Calculated properties

DFT (r2SCAN) predicts that orthorhombic Zr-V-Al compound ZrVAl (Imma) has a net magnetic moment of 0.12 μB/atom.
DFT (r2SCAN) predicts that cubic Sc₁₂Ni₆Te (scandium nickel telluride) (Im3̄) has a net magnetic moment of 0.00 μB/atom.
DFT (r2SCAN) gives monoclinic Sc-Mg-Co compound Sc₃MgCo (P2₁/m) a net magnetic moment of 0.25 μB/atom.
DFT (r2SCAN) predicts that tetragonal La-Ag-Zn compound La₅Ag₂Zn (I4/mcm) has a net magnetic moment of 0.07 μB/atom.
r2SCAN+rVV10 predicts that tetragonal RbAmS₄ (rubidium americium sulfide) (P4/nbm) has a net magnetic moment of 1.00 μB/atom.
r2SCAN+U gives BaCo2Sn2O7 (C2/m) a net magnetic moment of 0.00 μB/atom.
DFT (r2SCAN) gives monoclinic Zr-Co-Sn compound Zr₁₈Co₅Sn₄ (Pm) a net magnetic moment of 0.13 μB/atom.
DFT (r2SCAN) predicts that hexagonal La₅Ge₃ (lanthanum germanide) (P6₃/mcm) has a net magnetic moment of 0.33 μB/atom.
r2SCAN+U gives scheelite-type UGeO₄ a net magnetic moment of 0.00 μB/atom.
DFT (r2SCAN) predicts that triclinic FeGa₂Se₃S (P1) has a net magnetic moment of 0.00 μB/atom.
r2SCAN+rVV10 predicts that Tl2NpBr2Cl4 (C2/m) has a net magnetic moment of 0.00 μB/atom.
DFT (r2SCAN) predicts that V2Co (P42/mnm) has a net magnetic moment of 0.00 μB/atom.